DFT results

Compound	System	Method	Remark	C 1s XPS peak position on a binding-energy scale zeroed at the adsorbate-free surface's vacuum level and calibrated with one measured line [eV]
amorphous SiO2 with 4.1 OH per nm²	C atom (in C7H11NZr; bonded to 3 H and N; one of 2 alike) of the adsorbed product of the step O-H* + O-Zr(C5H5)(NMe2)2* → (O)2Zr(C5H5)(NMe2)* + HNMe2 (earlier: ZrCp(NMe2)3 binds at O-H and loses NMe2 as HNMe2), coverage 0.69 per nm²	r2SCAN ΔSCF on r2SCAN+rVV10 geometries	its lab check passed, but had no case like this; one small patch, and a learned potential made the glass; the surface is metastable, as it has a lower form; the product may have lower forms	291.29